## reaction MoCp2Cl2* → MoCp2Cl* + Cl* on Mo(110) precovered with 3.4 C2H5 per nm², slab cell with a surface area of 1.75 nm²
r2SCAN+rVV10//rev-vdW-DF2 results
remark: the same calculation in rev-vdW-DF2 missed its lab check on clean surfaces' barriers; an adsorbed state may be short-lived; it may split as it lands
intrinsic activation energy of the surface step, from the adsorbed reactant: 0.33 eV

## reaction Ru(MeCp)2* → Ru(cyclo[C(CH2)CHCHCHCH])(MeCp)* + H* on Ru(0001) precovered with 10.1 H per nm², slab cell with a surface area of 1.59 nm²
r2SCAN+rVV10//rev-vdW-DF2 results
remark: the same calculation in rev-vdW-DF2 missed its lab check on clean surfaces' barriers; the search may have missed a lower arrangement of the layer
intrinsic activation energy of the surface step, from the adsorbed reactant: 0.52 eV
change in transition-state energy from the clean surface, with both energies relative to the gas: 0.30 eV

## O-elimination step cyclo[C(CH2O)CHCHCHCH]* → cyclo[C(CH2)CHCHCHCH]* + O* on an Rh(100) slab
rev-vdW-DF2 results
remark: this method missed its lab check
intrinsic activation energy of the surface step, from the adsorbed reactant: 0.97 eV

## reaction Al(C2H5)(dmap)* → Al(dmap)* + C2H5* on Al/Cu-terminated θ-CuAl2(101), dmap: 1-dimethylamino-2-propoxide
rev-vdW-DF2 results
remark: this method missed its lab check
intrinsic activation energy of the surface step, from the adsorbed reactant: 0.92 eV

## fragmentation of surface-bound SiH3CH3 into CH3 and SiH3 adsorbates on Si-terminated Mo3Si(110) after preadsorption of 8.9 × 10¹⁴ Cl atoms/cm², slab cell with a surface area of 1.35 nm²
r2SCAN+rVV10//rev-vdW-DF2 results
remark: the same calculation in rev-vdW-DF2 missed its lab check on clean surfaces' barriers; the layer rearranges into a higher form than its reference, and a lower one may exist
intrinsic activation energy of the surface step, from the adsorbed reactant: 3.01 eV
E_a of the reverse step, with the products adsorbed apart as the reference: 1.38 eV
E_TS relative to the gas-phase reactant: 2.71 eV

## reaction Mo((CH3)3CN)2(HN(CH3)2)(NH)* → Mo((CH3)3CN)2(NH)* + HN(CH3)2* on Mo/N-terminated β-Mo2N(001)
RPBE//rev-vdW-DF2 results
intrinsic activation energy of the surface step, from the adsorbed reactant: 0.33 eV

## Ir(acac)(CO)2* → Ir(CO)2* + acac* on Ir(111)/C2H5 (5.0 C2H5 per nm²), 1.61 nm² cell, acac: acetylacetonate
rev-vdW-DF2 results
remark: this method missed its lab check on clean surfaces' barriers; DFT didn't follow the whole path
intrinsic activation energy of the surface step, from the adsorbed reactant: 3.14 eV
E_TS relative to the gas-phase reactant: 1.73 eV
change in transition-state energy from the clean surface, with both energies relative to the gas: 3.56 eV

## NiSi(010) surface step CH2CCHC(CH2)OH(ad) → CH2CCHC(CH2)O(ad) + H(ad) (Ni/Si-terminated, cell edges b < a < c)
RPBE//rev-vdW-DF2 results
intrinsic activation energy of the surface step, from the adsorbed reactant: 0.88 eV
E_TS relative to the gas-phase reactant: -1.19 eV

## reaction Ti(N(CH3)2)2Cl2* → Ti(N(CH3)2)Cl2* + N(CH3)2* on Al-terminated Al3Ti(110) precovered with 7.1 CH3 per nm², slab cell with a surface area of 1.4 nm²
r2SCAN+rVV10//rev-vdW-DF2 results
remark: the same calculation in rev-vdW-DF2 missed its lab check on clean surfaces' barriers; an adsorbed state may be short-lived; the layer has a lower arrangement that the search missed; the layer rearranges into a higher form than its reference, and a lower one may exist; the search may have missed a lower arrangement of the layer; the layer is metastable; only an estimate, as no saddle converged
intrinsic activation energy of the surface step, from the adsorbed reactant: 2.95 eV

## reaction Al(CH3CH(CH2)CH3)3* → Al(CH3CH(CH2)CH3)2* + CH3CH(CH2)CH3* on Al/Sc-terminated Al3Sc(111) precovered with 2.0 (MeCp) per nm², slab cell with a surface area of 2.03 nm²
r2SCAN+rVV10//rev-vdW-DF2 results
remark: the same calculation in rev-vdW-DF2 missed its lab check on clean surfaces' barriers; the surface itself rearranges
intrinsic activation energy of the surface step, from the adsorbed reactant: 0.37 eV

## bond scission in SiBr2Cl* yielding SiBrCl* + Br* on Si-terminated HfSi(210) (axes chosen so that b < c < a)
optB88-vdW//rev-vdW-DF2 results
remark: the same calculation in rev-vdW-DF2 missed its lab check
intrinsic activation energy of the surface step, from the adsorbed reactant: 0.05 eV

## reaction Co(EtCp)2* → Co(cyclo[C(CHCH3)CHCHCHCH])(EtCp)* + H* on Si-terminated CoSi2(111) precovered with 4.0 CH3 per nm², slab cell with a surface area of 1.49 nm²
optB88-vdW//rev-vdW-DF2 results
remark: the same calculation in rev-vdW-DF2 missed its lab check on clean surfaces' barriers; includes a transfer of charge that depends on the cell, and is probably overstated
intrinsic activation energy of the surface step, from the adsorbed reactant: 1.19 eV